Calculated properties

We ran RPBE on a (001)-oriented Rh5In6 surface (Immm, #71) and found that its adsorption energy of C by RPBE is 3.21 eV, its adsorption energy of CH3 by RPBE is 1.13 eV and its adsorption energy of C less that of CH3 by RPBE is 2.08 eV.
We ran RPBE on the (110) surface of SmPd2Pb (Fm-3m) and found that its adsorption energy of C by RPBE is 3.05 eV, its adsorption energy of CH3 by RPBE is 0.95 eV and its adsorption energy of C less that of CH3 by RPBE is 2.10 eV.
When the (0001) surface of Nb2Mo3Ni7P11S2 (P3m1) is calculated with RPBE, the adsorption energy of C by RPBE is 4.17 eV, the adsorption energy of CH3 by RPBE is 1.29 eV and the adsorption energy of C less that of CH3 by RPBE is 2.89 eV.
We ran RPBE on a (1110)-oriented NbNi6IrPt3ZnAl8 surface (Imm2, #44) and found that its adsorption energy of C by RPBE is 2.39 eV.
When a (100)-oriented Pd3Sn2Ge surface (P21/c, #14) is calculated with RPBE, the adsorption energy of C by RPBE is 4.15 eV, the adsorption energy of CH3 by RPBE is 0.68 eV and the adsorption energy of C less that of CH3 by RPBE is 3.47 eV.
When a (111)-oriented RuGa2 surface (Fddd, #70) is calculated with RPBE, the adsorption energy of C by RPBE is 2.68 eV, the adsorption energy of O by RPBE is 0.47 eV and the adsorption energy of C less that of O by RPBE is 2.21 eV.
When a (101)-oriented MgPt4Zn11 surface (P4/mmm, #123) (slab: large) is calculated with RPBE, the adsorption energy of C by RPBE is 3.61 eV, the adsorption energy of O by RPBE is -0.39 eV and the adsorption energy of C less that of O by RPBE is 3.99 eV.
We ran RPBE on the (0001) surface of Ni3Pt2In2Ga8 (R-3m) and found that its adsorption energy of C by RPBE is 4.36 eV, its adsorption energy of CH3 by RPBE is 0.87 eV and its adsorption energy of C less that of CH3 by RPBE is 3.49 eV.
When a (111)-oriented LuPtSn surface (F-43m, #216) is calculated with RPBE, the adsorption energy of C by RPBE is 3.54 eV, the adsorption energy of CH3 by RPBE is 0.44 eV and the adsorption energy of C less that of CH3 by RPBE is 3.10 eV.
When a (101)-oriented NiPt2Sn6 surface (Immm, #71) is calculated with RPBE, the adsorption energy of C by RPBE is 3.99 eV, the adsorption energy of CH3 by RPBE is 0.91 eV and the adsorption energy of C less that of CH3 by RPBE is 3.08 eV.
When a (0001)-oriented RhCu3H surface (P3m1, #156) is calculated with RPBE (remark: relaxed again to a volume 12% larger than its try's), the adsorption energy of C by RPBE is 2.69 eV.
When a (001)-oriented Co2Te2BrCl surface (Pmm2, #25) is calculated with RPBE, the adsorption energy of C by RPBE is 3.90 eV.
We ran RPBE on a (010)-oriented Pd13Be11Ga2 surface (Cmmm, #65) and found that its adsorption energy of C by RPBE is 4.63 eV, its adsorption energy of CH3 by RPBE is 0.88 eV and its adsorption energy of C less that of CH3 by RPBE is 3.75 eV.
When the (010) surface of Pd9Be7Al2 (Cmmm) is calculated with RPBE, the adsorption energy of C by RPBE is 4.20 eV, the adsorption energy of CH3 by RPBE is 0.84 eV and the adsorption energy of C less that of CH3 by RPBE is 3.36 eV.
We ran RPBE on Mg8Rh3IrCu12 (R-3m, #166) (remark: +2.32 eV and +2.83 eV on other faces) and found that its adsorption energy of C by RPBE is 2.52 eV.
We ran RPBE on a (10-10)-oriented D019 Ni3Sn surface and found that its adsorption energy of C by RPBE is 2.07 eV, its adsorption energy of O by RPBE is 0.81 eV and its adsorption energy of C less that of O by RPBE is 1.26 eV.
When NiB4 (R-3m) is calculated with RPBE, the adsorption energy of C by RPBE is 2.18 eV.
When a (12-31)-oriented Mg2Fe3Ni9P7 surface (P-6, #174) is calculated with RPBE, the adsorption energy of C by RPBE is 2.13 eV, the adsorption energy of O by RPBE is -0.34 eV and the adsorption energy of C less that of O by RPBE is 2.47 eV.
When Tm3AsSe2 (Immm, #71) is calculated with RPBE, the adsorption energy of C by RPBE is 4.14 eV.
When Ni2GeSi (P21/m, #11) is calculated with RPBE, the adsorption energy of C by RPBE is 3.11 eV.
When a (010)-oriented Ag2HgSnTe3S surface (Cm, #8) is calculated with RPBE (remark: relaxed again to an a axis 9% longer than its try's), the adsorption energy of C by RPBE is 4.50 eV.
When a (110)-oriented La3Ir2O surface (C2/c, #15) is calculated with RPBE, the adsorption energy of C by RPBE is 2.33 eV, the adsorption energy of CH3 by RPBE is 0.52 eV and the adsorption energy of C less that of CH3 by RPBE is 1.81 eV.
We ran RPBE on a (010)-oriented MgTiN2 surface (Pnma, #62) and found that its adsorption energy of C by RPBE is 3.48 eV.
When a (131)-oriented LaNiSn2 surface (Cmcm, #63) is calculated with RPBE, the adsorption energy of C by RPBE is 3.44 eV.